WTiSi2C4 [P3m1, #156], (11-20) facet, 7.9 Å thick film | rev-vdW-DF2 (remark: doubtful: it includes the strain energy of another functional's geometry) | surface energy: 2.4 J/m²
MoRh2Zn [P4/mmm, #123], (110) facet, 7.9 Å thick film | r2SCAN+rVV10 (remark: doubtful: it includes the strain energy of another functional's geometry) | surface energy: 2.8 J/m²
BaSrZn2SiSn [P3m1], (11-20) surface, 4.4 Å film | PBEsol | surface energy: 0.8 J/m²
MnAl4 [I4/m], (110) surface, 4.4 Å film | WC (remark: doubtful: it includes the strain energy of another functional's geometry) | surface energy: 1.6 J/m²
Zn2ZrGe2 [Cmcm], (001) surface, 7.6 Å film | PET-OMAD-S (machine-learned potential) | surface energy: 1.4 J/m²
BaRhCu2 [R3m, #160], (11-20) facet, 4.3 Å thick film | r2SCAN | surface energy: 1.0 J/m²
Ba3Pd7In2 [C2/m, #12], (100) facet, 14.0 Å thick film | PBEsol | surface energy: 1.0 J/m²
UPtAl [P-62m, #189], (10-10) facet, 5.9 Å thick film | MACE-MPA-0 (machine-learned potential) | surface energy: 1.5 J/m²
Rh, (001) facet, 5.7 Å thick film | optB88-vdW (remark: doubtful: it includes the strain energy of another functional's geometry) | surface energy: 2.6 J/m²
Na6OTe2 [P-3m1, #164], (10-10) facet, 17.6 Å thick film | PBEsol | surface energy: 0.4 J/m²
Ru5AuGa6 [Immm], (001) surface, 19.1 Å film | PBEsol | surface energy: 2.0 J/m²
SrLaAu3 [Cmcm], (001) surface, 4.6 Å film | HSE06 (remark: doubtful: it includes the strain energy of another functional's geometry) | surface energy: 0.8 J/m²
TiPt8 [I4/mmm, #139], (100) facet, 16.6 Å thick film | r2SCAN+SOC (remark: doubtful: it includes the strain energy of another functional's geometry) | surface energy: 2.3 J/m²
LiAgSO4 [I-4, #82], (100) facet, 10.1 Å thick film | PBEsol | surface energy: 0.3 J/m²
MgScGa [Pnma, #62], (001) facet, 8.3 Å thick film | LDA (remark: doubtful: it includes the strain energy of another functional's geometry) | surface energy: 1.5 J/m²
Mg4Co [C2/c, #15], (001) facet, 15.6 Å thick film | HISS (remark: doubtful: it includes the strain energy of another functional's geometry) | surface energy: 0.9 J/m²
ScNi2Cu4 [I4/mmm, #139], (101) facet, 11.2 Å thick film | LDA (remark: doubtful: it includes the strain energy of another functional's geometry) | surface energy: 2.2 J/m²
TiTaMoIr [F-43m, #216], (110) facet, 4.4 Å thick film | r2SCAN+SOC | surface energy: 2.7 J/m²
NbIr8 [I4/mmm, #139], (100) facet, 8.2 Å thick film | HSE06 (remark: doubtful: it includes the strain energy of another functional's geometry) | surface energy: 3.3 J/m²
Y2Cu2O5 [C2/m, #12], (010) facet, 7.8 Å thick film | r2SCAN | surface energy: 1.2 J/m²
LaPdAuGe2 [P4/nmm, #129], (100) facet, 6.6 Å thick film | HSE12 (remark: doubtful: it includes the strain energy of another functional's geometry) | surface energy: 1.2 J/m²
WMo2Co2 [I4mm], (110) surface, 10.9 Å film | HSE06 (remark: doubtful: it includes the strain energy of another functional's geometry) | surface energy: 2.8 J/m²
Ti5Se4 [I4/m, #87], (101) facet, 9.7 Å thick film | MACE-MPA-0 (machine-learned potential) | surface energy: 1.2 J/m²
Fe2IrRh6 [C2/m], (001) surface, 19.3 Å film | MACE-MPA-0 (machine-learned potential) | surface energy: 2.1 J/m²
Au2Ag6Sb [Immm], (010) surface, 4.3 Å film | HISS (remark: doubtful: it includes the strain energy of another functional's geometry) | surface energy: 0.9 J/m²
Ga3Al2P2Sb3 [R3m], (11-20) surface, 4.1 Å film | HSE06 (remark: doubtful: it includes the strain energy of another functional's geometry) | surface energy: 0.4 J/m²
β-OsP4, (001) facet, 18.7 Å thick film | r2SCAN | surface energy: 1.8 J/m²
Nb5Mo4 [I4/mmm, #139], (110) facet, 13.6 Å thick film | r2SCAN | surface energy: 2.6 J/m²
RbMgSb [P4/nmm, #129], (100) facet, 12.1 Å thick film | TM (remark: doubtful: it includes the strain energy of another functional's geometry) | surface energy: 0.5 J/m²
Ag4Al [I4/m, #87], (110) facet, 13.5 Å thick film | PBEsol | surface energy: 1.3 J/m²
Sr2CaAu [Pnma, #62], (010) facet, 5.2 Å thick film | HSE06 (remark: doubtful: it includes the strain energy of another functional's geometry) | surface energy: 0.4 J/m²
TaNiP [Pnma], (100) surface, 6.0 Å film | HSE06 (remark: doubtful: it includes the strain energy of another functional's geometry) | surface energy: 2.7 J/m²